Computed values

Q: What does CAM-B3LYP give for Sn$_{2}$HfGeN$_{4}$ in Cm, No. 8?
A: The calculated band gap is 4.64 eV.

Q: What does sX-LDA give for ZrSn$_{2}$S$_{3}$Se$_{3}$ in P3m1, No. 156 (+1.5% uniaxial strain parallel to [11-20])?
A: The calculated band gap is 1.00 eV.

Q: What does HSE06 hybrid DFT give for Mg3CdO4 in Pmmm?
A: The calculated band gap is 3.42 eV.

Task: estimate the TPSS result for intermetallic Ti$_{2}$AgAl$_{3}$ in Cmmm, No. 65 (biaxially strained by +0.75% in the (010) plane).
Answer: calculated band gap 0.00 eV

Task: estimate the HSE06+D3(BJ) result for germanium(IV) sulfide (GeS$_{2}$) in P4$_{2}$/nmc, No. 137.
Answer: calculated band gap 2.38 eV
Experimentally, GeS2 (amorphous, glass) has an optical gap of 3.2 eV (approximate).

Task: estimate the DFT (PBEsol) result for MoZr3Nb2N6 in P-6m2.
Answer: calculated band gap 0.00 eV

Task: estimate the HISS result for intermetallic ZrTaRh$_{2}$ in P4/mmm, No. 123.
Answer: calculated band gap 0.00 eV

Task: estimate the DFT (PBEsol) result for CuIn$_{4}$P$_{4}$Se in R3m, No. 160.
Answer: calculated band gap 0.00 eV